Simulation summary

HSE06 hybrid DFT run on AuAg2 (space group Immm), Pd substituting for Au, 1 in 9 finished: substitutional energy = -0.4 eV
BEEF-vdW run on MoNi₂Si₃ (space group R3m, rhombohedral), Nb replacing Mo, 1 in every 4 substituted finished: average DOS within approximately ±0.4 eV of the Fermi level = 0.434 states/eV per atom